## tetragonal ScHf7Os8 (P4/mmm)
r²SCAN results
ΔEf: -0.76 eV per atom

## rhombohedral Sc4S3 (R-3m)
r²SCAN results
shear modulus: 50 GPa
elastic modulus (E): 128 GPa

## HfTi2Nb3 (Cmmm)
PBEsol results
volume per atom: 17.8 Å³/atom

## triclinic Ta2SiTe4 (P-1)
r²SCAN+rVV10 results
incompressibility: 42 GPa

## tetragonal BeSnP2 (P-4m2)
r²SCAN results
density: 3.93 g/cm³
energy relative to competing phases: 18 meV/atom
cohesive energy: 3.74 eV per atom

## orthorhombic Ba6Pt2TlBi (Amm2)
r²SCAN+rVV10 results
density: 6.68 g/cm³
energy relative to competing phases: 46 meV/atom
cohesive energy: 3.81 eV per atom
D(EF): 0.50 per eV per atom

## hexagonal WRe3C2 (P-6m2)
r²SCAN results
degree of current spin polarization (negative when minority-spin dominated): 0.00 %
lowest intraband plasma frequency over all polarization directions: 3.39 eV
plasma frequency maximized over polarization directions: 4.26 eV
ρ × λ: 18.2 10⁻¹⁶ Ω m²
resistivity–mean free path product along the most favorable axis: 16.2 10⁻¹⁶ Ω m²
ρ × λ (worst-case axis): 24.1 10⁻¹⁶ Ω m²

## trigonal ScAl13N14 (P3)
r²SCAN results
volume per atom: 10.7 Å³/atom

## monoclinic Sr2Pb2CePrCu3O10 (Cm)
r²SCAN+U results
volume per atom: 14.6 Å³/atom

## monoclinic KTlGa2Te3 (11-1) (P2/m)
r²SCAN+rVV10 results
specific surface energy: 0.38 J/m2

## trigonal Zr2TaBeB5 (P3m1)
r²SCAN results
density: 7.73 g/cm³
energy relative to competing phases: 47 meV/atom
cohesive energy: 6.91 eV per atom
D(EF): 0.10 per eV per atom

## Y3Te2Se2 (C2/m)
r²SCAN+rVV10 results
ΔEf: -1.93 eV per atom